Computed values

4H-SiC/amorphous Al0.7Ga0.3O1.5 interface by r2SCAN with hybrid band edges (remark: a learned potential made the glass; this method failed a lab check: barrier for electrons) -> electron barrier 0.108 eV
tetragonal LaAgSb2 (P4/nmm, #129), holes by r2SCAN + SOC (remark: The undoped crystal's own electrons and holes change the coefficient by 10 μV/K or more up to 10²¹ per cm³ at 300 K, up to 10²¹ at 600 K and up to 10²¹ at 900 K, and the second set's often at heavier doping and lower temperature too. Those values, of which some even have their sign reversed, hang on the overlap, and on giving electrons and holes the same relaxation time. r2SCAN can close a real gap) -> Seebeck coefficient at 300 K (doping 1e+18 per cm³) -19 μV/K, Seebeck coefficient at 300 K (doping 1e+19 per cm³) -19 μV/K, Seebeck coefficient at 300 K (doping 1e+20 per cm³) -22 μV/K, Seebeck coefficient at 300 K (doping 1e+21 per cm³) -34 μV/K
TaNbRhAu (P4mm) by r2SCAN -> quadrupole coupling size (Au) 141 MHz, highest NQR line (Au) 70.7 MHz
orthorhombic PdPtCuAl (Pmmm, #47) by r2SCAN -> field gradient Vzz (Pt) -18.4 ×10²¹ V/m², field gradient's asymmetry (Pt) 0.64
tetragonal Sc5Zn2Te (I4/mcm, #140) by r2SCAN -> Curie temperature 119 K, mean field temperature 131 K, Curie Weiss temperature 131 K, magnon bandwidth 56 meV
monoclinic Lu(CH3ON)2(HCO2)3 (C2, #5) by r2SCAN -> rms displacement at 298 K (O, a) 0.131 Å, rms displacement at 298 K (O, b) 0.147 Å, rms displacement at 298 K (O, c) 0.132 Å
rhombohedral Eu2PI (R-3m, #166) by r2SCAN+U -> Curie Weiss temperature -15 K
orthorhombic Y3MgRhIr2Zn2 (Amm2, #38), Mössbauer hyperfine parameters of 193Ir by r2SCAN -> quadrupole splitting (Ir) 2.81 mm/s, field gradient Vzz (Ir) 17.8 ×10²¹ V/m², field gradient's asymmetry (Ir) 0.37